formula & case & functional & shortest bond from adsorbate C to surface Ru [Å] & shortest bond from adsorbate H to surface Ru [Å] & longest C-C bond length within the adsorbate [Å] & C-H bond length within the adsorbate [Å] \\
\hline
chd adsorbed on Ru(0001) precovered with 1.9 chd per nm² & 1.59 nm² cell, chd: 1,3-cyclohexadiene & rev-vdW-DF2 & 2.17 & 1.92 & 1.53 & 1.15 \\